First-principles data

According to r2SCAN+rVV10, a surface O atom (bonded to 3 Hf, and to W of the adsorbate; 1.0 Å below the adsorbate-free surface's top heavy atom) beside intact adsorbed W(NtBu)2(NMe2)2 on hydroxylated (-111) face of monoclinic-phase HfO$_{2}$ bearing 2.3 terminal and 2.3 bridging OH groups per square nanometer (coverage 0.57 per nm²) (remark: at best metastable, as a reacted form is lower) has a shortest O–Hf bond length of 2.28 angstrom, a distance from O to its farthest bonded Hf neighbor of 2.33 angstrom and an O–W bond length to the adsorbate of 2.18 angstrom.